DFT results

RPBE+D3 predicts that the (11-20) surface plane of rhombohedral ordered GaP$_{0.5}$Sb$_{0.5}$ [R-3m] (3.7 Å slab) has a work function of 4.72 eV. PBEsol gives the (010) surface of BaSrRh4Ge4 [C2/m] (8.4 Å film) a work function of 3.90 eV.